With r2SCAN+rVV10, we obtain for the band of the torsion of OH bonded to Si (one mode per cell) at the reacting site after the step O-H* + O-MoOCl3* → (O)2MoOCl2* + HCl (earlier: MoOCl4 binds at O-H and loses Cl as HCl) on amorphous SiO2 with a surface OH density of 4.1 nm⁻² (A_cell = 1.5 nm²) (remark: not checked against measurements; one small patch, and a learned potential made the glass; the product may have lower forms; less sure, as it couples to atoms that were held) an infrared intensity (per cell, field normal to the surface) of 17 km/mol.

Calculations on the band of the antisymmetric Si-N stretch of NH bonded to two Si (one mode per cell) at the reacting site before the step N-H* + Hf(NMe2)4 → N-Hf(NMe2)3* + HNMe2 on β-Si3N4(0001) surface terminated with 6.0 NH2 and 6.0 NH per nm² (A_cell = 1.5 nm²) with DFT (PBEsol) (remark: not checked against measurements; less sure, as it couples to atoms that were held) yield an infrared intensity (per cell, field normal to the surface) of 2.7 km/mol.

With rev-vdW-DF2, we obtain for the band of the antisymmetric stretch of H bonded to Mo and Si (mixed with the symmetric stretch of H bonded to Mo and Si; 4 modes per cell) at the reacting site after the step Si2H6 → SiH3* + SiH3* on bare Mo(110) (1.1 nm² cell) (remark: not checked against measurements; the product may have lower forms) an infrared intensity (per cell, field normal to the surface) of 3.7 km/mol.

Calculations on the band of the C-H stretch of CH2 bonded to C and N (the 4th highest in wavenumber of 4 such; one mode per cell) at the reacting site after the step Si-H* + Hf(NEt2)4 → Si-Hf(NEt2)3* + HNEt2 on Si(100)-(2×1), with one H on each dimer atom (1.2 nm² cell) with rev-vdW-DF2 (remark: not checked against measurements; the product may have lower forms) yield an infrared intensity (per cell, field normal to the surface) of 3.0 km/mol.

Calculations on the band of the N-H stretch of NH bonded to N and two Ru (one mode per cell) at the reacting site after the step N2H4 → NHNH2* + H* (N2H4 dissociates at a bond to H) on bare Ru(0001) (1.0 nm² cell) with r2SCAN+rVV10 (remark: not checked against measurements; the product may have lower forms) yield an infrared intensity (per cell, field normal to the surface) of 1.8 km/mol.

Calculations on the band of the C-C stretch of CH2 bonded to C and Si (mixed with the C-C stretch of CH3 bonded to C; rock of CH3 bonded to C; the lower in wavenumber of 2 such; one mode per cell) at the reacting site after the step O-H* + Si(nPr)Cl3 → O-Si(nPr)Cl2* + HCl on OH-terminated α-Al2O3(0001) with 15.3 bridging OH nm⁻² (A_cell = 1.4 nm²) with rev-vdW-DF2 (remark: not checked against measurements; the product may have lower forms) yield an infrared intensity (per cell, field normal to the surface) of 20 km/mol.

Calculations on the band of the antisymmetric W-F stretch of F bonded to W (one mode per cell) at the reacting site after the step O-H* + WF6 → O-WF5* + HF on amorphous InGaZnO4 with a surface OH density of 6.9 nm⁻² (A_cell = 1.2 nm²) with DFT (PBEsol) (remark: not checked against measurements; one small patch, and a learned potential made the glass; the product may have lower forms) yield an infrared intensity (per cell, field normal to the surface) of 5.5 km/mol.

With DFT (PBEsol), we obtain for the band of the bend of OH bonded to two Hf (the highest in wavenumber of 5 such; 3 modes per cell) at the reacting site before the step O-H* + HfCl4 → O-HfCl3* + HCl on hydroxylated m-HfO2(001) (7.6 μ-OH per nm²) (A_cell = 1.1 nm²) (remark: not checked against measurements) an infrared intensity (per cell, field normal to the surface) of 2.1 km/mol.

Calculations on the band of the O-H stretch of OH bonded to two La (one mode per cell) at the reacting site after the step O-H* + MoO2Cl2 → O-MoO2Cl* + HCl on La2O3(0001) (hexagonal, hydroxylated, 10.0 OH/nm²) (A_cell = 1.2 nm²) with DFT (PBEsol) (remark: not checked against measurements; one of several forms of this termination; the product may have lower forms; rough, from few k-points) yield an infrared intensity (per cell, summed over both in-plane directions) of 20 km/mol.